compound; space group; method; net spin moment [Bohr magnetons per atom]
tetragonal AgAlSnTe₄; I4̄; r2SCAN+rVV10; 0.00